Calculated properties

* cubic CrReO6 [Fm-3m]: r2SCAN ΔE_f -1.59 eV atom⁻¹
* monoclinic PaCu2As2 [C2/m]: r2SCAN+rVV10 net magnetic moment μ 0.19 μB/atom
* orthorhombic SrCaBN2H [Pnma]: r2SCAN ΔE_f -1.14 eV atom⁻¹
* monoclinic Cu2HfI6 [Pc]: DD-r2SCANH with spin-orbit coupling lowest direct band-to-band transition energy minus band gap in DD-r2SCANH 0.08 eV